Simulation summary

* (101) surface of α-cristobalite SiO₂ with 4.9 Q³ silanols/nm², band of the antisymmetric C-H stretch of CH3 bonded to N (the lower in wavenumber of 2 such; 3 modes per cell) at the reacting site after the step Zn-O-H* + Hf(NMe2)4 → Zn-O-Hf(NMe2)3* + HNMe2 (earlier: ZnMe2 binds at O-H and loses Me as CH4, then H2O replaces the grafted group's Me with OH, releasing CH4), simulation cell of 1.6 nm²: rev-vdW-DF2 (remark: not checked against measurements; the product may have lower forms) per-cell infrared absorption intensity for light polarized normal to the surface 16 km/mol